At the PBEsol level, WSiGe (P3212) (uniaxially strained by -0.75% along [0001]) shows a volume of 14 Å³/atom.
At the PET-OMat-S (machine-learned potential) level, MgCuW2O8 (P2) (remark: without LO-TO splitting) shows a top optical phonon of 836 cm-1.
According to PBEsol, Sc3BAlN5 (Cm) has a mean distance from the B site to its 6 nearest neighbours of 2.011 Å.
According to PBE, LiPtGa2 (Fm-3m) has an energy of formation of -0.6 eV/atom.
According to PBEsol, Ba2ScNbO6 (Pmm2) (+1.2% biaxial strain in the (010) plane) has a strain normal to the (010) plane of -0.767 %.
According to PBEsol, a 2D form of CdMnCl4 (uniaxial strain εyy = +1%, y in-plane and ⊥ shortest lattice vector) has an ionization energy of 6.2 eV.
At the r2SCAN level, NbWTi2O8 (Cm) (+1% biaxial strain in the (001) plane) shows a lattice constant a of 12.64 Å, a lattice constant b of 3.887 Å, a lattice constant c of 6.573 Å, a density of 5.501 g/cm³, a mean distance to the nearest neighbour of 1.901 Å and a shortest distance from Ti to its first shell of neighbours of 1.738 Å.
At the PBE+U level, GdNi12B6 (R-3m) shows a lattice constant a of 9.489 Å and a lattice constant c of 7.380 Å.
According to PBE, CdZnO2 (R3m) has a volume of 15 Å³/atom.
According to r2SCAN, LiSr3VO6 (R-3c) has a largest spin moment on one atom of 0.000 μB.
According to GFN1-xTB (tight binding), Ti8CN3 (P2/m) (remark: doubtful: it relaxed to a cell whose proportions differ from the given one's by over 8%) has a volume of 12 Å³/atom.
According to PBE, rock salt hafnium mononitride (Fm-3m) (remark: without LO-TO splitting) has a top optical phonon of 473 cm-1.
According to PET-OMat-S+D3(BJ) (machine-learned potential), HfZr4O10 (I4/m) (-0.75% biaxial strain in the (001) plane) has a volume of 11 Å³/atom.
At the LDA level, Co2PF (R3m) shows a net moment of 0.5 μB/atom.
According to LDA, Ni2GeSi (Pmn21) has a volume of 12 Å³/atom.
At the r2SCAN level, Al5B2N7 (R3m) shows a hole mass (harmonic mean over directions) of 0.780 m_e.